First-principles data

PBE gives TiCo2InN (P4/mmm) a total magnetic moment per atom of 0.5 Bohr magnetons per atom. PBEsol predicts that the (10-10) surface of CdMnTe2 (P-3m1) (7.3 Å film) (remark: not the ground state) has a total magnetic moment per atom of 1.2 Bohr magnetons per atom. r²SCAN predicts that the (010) surface of TiVO4 (Pc) (13.7 Å film) has a total magnetic moment per atom of 0.2 Bohr magnetons per atom. PBEsol predicts that the (110) surface of Fe2CoNi2 (I4mm) (6.9 Å film) has a total magnetic moment per atom of 1.7 Bohr magnetons per atom. WC gives a (0001)-oriented CoCu2 surface (P-3m1) (12.7 Å thin film) a total magnetic moment per atom of 0.5 Bohr magnetons per atom. PBEsol predicts that Co3Au (Pm-3m) has a total magnetic moment per atom of 1.3 Bohr magnetons per atom. PBEsol predicts that B31 MnP has a total magnetic moment per atom of 0.7 Bohr magnetons per atom. In experiments on MnP (Pnma), the saturation moment per atom is 0.6 μB (low-temperature saturation value). vdW-DF gives the (100) surface of D022 VAl3 (I4/mmm) (5.7 Å film) a total magnetic moment per atom of 0.2 Bohr magnetons per atom. PBEsol predicts that a (100)-oriented LiMnPO4 surface (I-4) (4.8 Å thin film) has a total magnetic moment per atom of 0.7 Bohr magnetons per atom. PBEsol gives VCo3 (I4/mmm) a total magnetic moment per atom of 0.5 Bohr magnetons per atom. LDA gives the (001) surface of Pd3Ni (C2/c) (4.4 Å film) a total magnetic moment per atom of 0.5 Bohr magnetons per atom. PBEsol gives a (11-20)-oriented TiClF surface (P63/mmc) (8.1 Å thin film) a total magnetic moment per atom of 0.3 Bohr magnetons per atom. PBE gives TaVC2 (Pmm2) a total magnetic moment per atom of 0.3 Bohr magnetons per atom. PBEsol predicts that the (010) surface of CdCoF4 (Cmmm) (13.9 Å film) has a total magnetic moment per atom of 0.5 Bohr magnetons per atom. WC predicts that a (110)-oriented Fe2PtNi3 surface (P4/mmm) (5.4 Å thin film) has a total magnetic moment per atom of 1.4 Bohr magnetons per atom. LDA gives the (100) surface of Cu2Sb-type MnAlGe (P4/nmm) (9.6 Å film) a total magnetic moment per atom of 0.8 Bohr magnetons per atom. WC predicts that the (001) surface of Co (Fm-3m) (8.7 Å film) has a total magnetic moment per atom of 1.7 Bohr magnetons per atom. r²SCAN gives KTiZr2O6 (Amm2) a total magnetic moment per atom of 0.1 Bohr magnetons per atom. PBEsol predicts that a (0001)-oriented corundum V2O3 surface (R-3c) (9.5 Å thin film) has a total magnetic moment per atom of 0.5 Bohr magnetons per atom. PBE predicts that a (100)-oriented Fe3PtNi2 surface (Cmmm) (5.5 Å thin film) has a total magnetic moment per atom of 1.8 Bohr magnetons per atom. PBE gives a (110)-oriented CsCl-type FeAl surface (6.1 Å thin film) a total magnetic moment per atom of 0.8 Bohr magnetons per atom. PBEsol predicts that a (10-10)-oriented PtVSi surface (P63/mmc) (7.3 Å thin film) has a total magnetic moment per atom of 0.0 Bohr magnetons per atom. PBEsol predicts that a (11-20)-oriented NiAs-type FeTe surface (4.0 Å thin film) has a total magnetic moment per atom of 1.6 Bohr magnetons per atom. revPBE predicts that a thin film exposing the (110) face of Fe3Ga (thickness ≈ 8 Å, Ru substituted for the outermost Fe) has a total magnetic moment per atom of 0.9 Bohr magnetons per atom.